Formula	Method	Remark	Energy of reaction with all species adsorbed separately [eV]
the reaction cyclo[C(CCH3)CHCH(O)CHCH]* → cyclo[C(CCH2)CHCH(O)CHCH]* + H* on Ru(10-11)	optB88-vdW//rev-vdW-DF2	not checked against measurements	-0.23
SiH(CH3)3(a) → SiH(CH3)2(a) + CH3(a) on the molybdenum (110) surface	RPBE//rev-vdW-DF2	not checked against measurements	-1.32